- TlWOBr4 (C2/m): r2SCAN+rVV10 lattice parameter a 12.97 Å, lattice constant b 3.782 Å, lattice parameter c 7.774 Å, mass density 6.636 g/cm³, mean nearest-neighbour distance 2.449 Å, ∠(a, c) of the conventional cell 108.2 degrees